We ran r2SCAN on C1 W1 (P-6m2, no. 187) (WC-type, (0001)[1-100] shear under a constant hydrostatic pressure of 4 GPa, other stress components relaxed, stress and strain relative to the hydrostatic state) and found that its d(W–C) of the most stretched bond at shear strain γ = 0% is 2.192 angstrom, its d(W–C) of the most stretched bond at shear strain γ = 1.4% is 2.208 angstrom, its d(W–C) of the most stretched bond at shear strain γ = 3.5% is 2.233 angstrom, its d(W–C) of the most stretched bond at shear strain γ = 7% is 2.280 angstrom, its d(W–C) of the most stretched bond at shear strain γ = 10.5% is 2.340 angstrom and its d(W–C) of the most stretched bond at shear strain γ = 12.2% is 2.379 angstrom.